MgAg2GeS4 (I-42m) / r2SCAN / mean electron effective mass 0.22 electron masses